Computed values

| Compound | Symmetry | Case | Theory | Remark | Result |
|---|---|---|---|---|---|
| IrSb3 | Im-3 | -2.4% biaxial strain in the (111) plane | HSE06 hybrid DFT | - | calculated band gap 0.74 eV |
| TaMo7 | P4/mmm, tetragonal | - | SCAN+rVV10 | doubtful | density of states within about 0.2 eV of the Fermi energy 0.476 states/eV per atom |